LDA predicts that half-Heusler ZrPdPb (space group F-43m, No. 216) (remark: doubtful: the cell isn't fully relaxed) has a Voigt–Reuss–Hill shear modulus of 56.03 GPa, a Young's modulus (Voigt–Reuss–Hill average) of 147.3 GPa, an elastic stiffness coefficient c11 of 197.9 GPa, an elastic stiffness coefficient c12 of 100.0 GPa, an elastic stiffness coefficient c44 of 61.30 GPa and a Poisson's ratio (Voigt–Reuss–Hill average) of 0.315. LDA predicts that Pb3Cl4Br2 (space group P-3m1, No. 164) has a Voigt–Reuss–Hill shear modulus of 11.65 GPa, a Young's modulus (Voigt–Reuss–Hill average) of 32.55 GPa, an elastic stiffness coefficient c11 of 67.35 GPa, an elastic stiffness coefficient c12 of 43.66 GPa and an elastic stiffness coefficient c13 of 48.14 GPa. PET-OMat-S (machine-learned potential) predicts that Cu2InBSe4 (space group Ama2) has a Voigt–Reuss–Hill shear modulus of 25.14 GPa, a Young's modulus (Voigt–Reuss–Hill average) of 66.60 GPa, a frequency of the highest optical mode at Γ in the computed cell of 578.8 1/cm, a configurational energy (I-4 ordering taken as zero) of 32.00 meV atom⁻¹, a Poisson's ratio (Voigt–Reuss–Hill average) of 0.324 and a longitudinal sound velocity vl (polycrystalline) of 4.164 km s⁻¹. PET-MAD-S 1.6 (machine-learned potential) predicts that Sr2HFBr2 (space group P-4m2, No. 115) has a Voigt–Reuss–Hill shear modulus of 21.50 GPa, a Young's modulus (Voigt–Reuss–Hill average) of 54.40 GPa, an elastic stiffness coefficient c11 of 75.74 GPa, an elastic stiffness coefficient c12 of 25.61 GPa, an elastic stiffness coefficient c13 of 30.64 GPa and an elastic stiffness coefficient c33 of 39.23 GPa.